Within AM05, LuScSi$_{2}$O$_{7}$ (space group C2, no. 5) (+5.4% shear strain between [010] and [001]) is found to have a theoretical band gap E$_{g}$ of 4.79 eV.

CoCuAl$_{3}$ (space group I4mm, no. 107) (+1% biaxial strain in the (001) plane) was studied in PBEsol, where its ε$_{⊥}$ (normal to the (001) plane) equals -1.382 %.

Sr$_{2}$FeBiO$_{6}$ (space group P4/mmm, no. 123) was studied in SevenNet-l3i5 (machine-learned potential), where its G$_{H}$ equals 70.41 GPa, its polycrystalline Young's modulus (Hill) equals 177.4 GPa, its elastic stiffness c11 equals 257.0 GPa, its elastic stiffness c12 equals 57.91 GPa, its elastic stiffness c13 equals 67.24 GPa and its elastic stiffness c33 equals 211.3 GPa.

Within LDA, AgLiS (space group Cmcm, no. 63) (remark: without LO-TO splitting) is found to have an ω$_{max}$(Γ) of 420 cm^-1.

ordered Mg$_{0.5}$Zn$_{0.5}$O (space group P3m1, no. 156) (+1% biaxial strain in the (0001) plane) was studied in PBE, where its atomic volume equals 12.4 Å^3/atom.

ordered HgS$_{0.5}$Te$_{0.5}$ (space group P$\bar{4}$m2, no. 115) was studied in PBE+D3, where its atomic volume equals 30.3 Å^3/atom.

Within rVV10, SnPbGe$_{2}$Se$_{4}$ (space group Pm, no. 6) (+1.5% biaxial strain in the (001) plane) is found to have a theoretical direct band gap of 0.661 eV.

Within r2SCAN, RbNiP3O9 (space group P-6c2) is found to have a net magnetization of 0.00 μB per atom.

Na$_{4}$CuPdF$_{8}$ (space group P$\bar{1}$, no. 2) (-0.8% biaxial strain in the (100) plane) was studied in PBEsol, where its net magnetization equals 0.07 μB per atom.

ordered NbAs$_{0.5}$P$_{0.5}$ (space group Cm, no. 8) (-4.5% uniaxial strain along [100]) was studied in r2SCAN, where its DOS within ~0.4 eV of E$_{F}$ equals 0.231 states/eV per atom, its E$_{strained}$ − E$_{unstrained}$ equals 23.39 meV per atom and its uniaxial tensile stress (negative in compression) equals -9.956 GPa.

A15 Mo$_{3}$Ir (-1.5% biaxial strain in the (110) plane) was studied in r2SCAN, where its calculated density equals 13.14 g/cc, its mean nearest-neighbour (NN) spacing equals 2.540 Å, its shortest Ir–X distance (X in the first shell) equals 2.749 Å, its first-shell Ir bond distance (max.) equals 2.804 Å and its ε$_{⊥}$ (normal to the (110) plane) equals 1.585 %.

HfCoSi (space group F$\bar{4}$3m, no. 216) was studied in PBEsol, where its calculated density equals 9.428 g/cc, its mean nearest-neighbour (NN) spacing equals 2.476 Å, its cell parameter a equals 5.719 Å and its mean distance d$_{avg}$ of the 4 nearest atoms from the Hf site equals 2.476 Å.